Simulation summary

harmonic transition-state theory on rev-vdW-DF2 gives the reaction cyclo[CCHCHCHCHCH]* + O* → cyclo[CCCHCHCHCH]* + OH* on Ru(10-15) (remark: this method missed its lab check on barriers) a log10 of the site-normalized forward rate constant in s⁻¹ at unit coverages, 200 °C of -3.3, a log10 of the site-normalized forward rate constant in s⁻¹ at unit coverages, 300 °C of -0.5, a log10 of the site-normalized forward rate constant in s⁻¹ at unit coverages, 400 °C of 1.5 and a log10(k_rev/s⁻¹) at 300 °C, per site at unit coverages of 3.2.